Simulation summary

According to r2SCAN + spin-orbit coupling, TlLaIn2Cl6 [R3] has a r2SCAN-calculated gap including spin-orbit effects of 3.08 eV.

At the r2SCAN + spin-orbit coupling level, CH5O3P [P21/c] shows a r2SCAN-calculated gap including spin-orbit effects of 6.94 eV.